Simulation summary

trigonal F6 Mg2 Sr1 (P-3m1) was studied in GGA-PBEsol, where its electron effective mass equals 0.49 electron masses.
Within PBE+D3(BJ), trigonal S5 Se1 Sn3 (P3m1) ((0001) plane strained biaxially by -2.25%) is found to have a calculated smallest direct gap of 1.196 eV.
Mg2Zn4S5Se (P3m1) was studied in GGA-PBE, where its volume equals 21.7 Å³ per atom.
Within r²SCAN, trigonal ordered CuAl0.5Ga0.5O2 (P-3m1) (remark: doubtful) is found to have a hole mass (harmonic mean over directions) of 4.178 m_e.
Within PBE+U, cubic F6 O4 Sn1 V3 (Fm-3m) is found to have a largest spin moment on one atom of 1.230 μB.
Within rev-vdW-DF2, Sn3Pb3SeS2Te3 (Cm) (remark: doubtful: the gap is so narrow that the bands may be inverted) is found to have a hole mass (harmonic mean over directions) of 0.119 m_e.
monoclinic Ni1 Pd2 Pt1 Si4 (Pm) ([010] axis strained uniaxially by +1.5%) was studied in GGA-PBE, where its volume equals 14.5 Å³ per atom.
orthorhombic Co1 Cu2 S4 Sn1 (Fmm2) was studied in SCAN, where its magnetic moment equals 0.00 μB per atom.
Within GW (G0W0@PBEsol), α-GeTe (R3m) is found to have a calculated smallest direct gap of 0.545 eV.
Within Stillinger-Weber (force field), trigonal ordered CdS0.5Se0.5 (P3m1) ((0001) plane strained biaxially by +2.25%) is found to have an energy relative to the unstrained cell of 9.964 meV/atom and a mean in-plane stress, positive in tension of 2.631 GPa.
tetragonal ordered InSb0.5P0.5 (P-4m2) (constrained to the In2AsP lattice) was studied in PET-OMAD-S (machine-learned potential), where its lowest optical phonon at the zone centre (negative if imaginary) equals 30.45 cm⁻¹.
Within CHGNet 0.3.0 (machine-learned potential), tetragonal Bi1 O6 Pb2 Ta1 (P4/mmm) (pressurized to 12 GPa) is found to have a volume of 14.4 Å³ per atom.
Within GGA-PBE, fcc Co is found to have a lattice constant a of 3.526 Å, a density of 8.929 g/cm³ and a mean distance to the nearest neighbour of 2.493 Å. In experiments on it, a = 3.544 Å (fcc, high-temperature phase) and the density is 8.8 g/cm³ (fcc, 298 K).
monoclinic Bi1 N2 O1 Sb1 (Cc) ([010], [001] shear strain component = +1.8%) was studied in r²SCAN, where its energy relative to the unstrained cell equals 0.662 meV/atom and its shear stress equals 0.707 GPa.
orthorhombic Si1 Zr1 (Cmmm) was studied in r²SCAN, where its density of states within about 0.2 eV of the Fermi level equals 0.419 states/eV per atom.
Within HSE, monoclinic Fe3 N1 Ru1 (C2) is found to have a largest spin moment on one atom of 3.048 μB.